Computed values

r2SCAN+rVV10 with HSE06 band edges run on Fm-3m Ir(110) on P42/mnm SnO2(100) (remark: this method failed a lab check: a barrier's change between two metals on one substrate) finished: electron barrier height = 0.356 eV, hole barrier height = 2.50 eV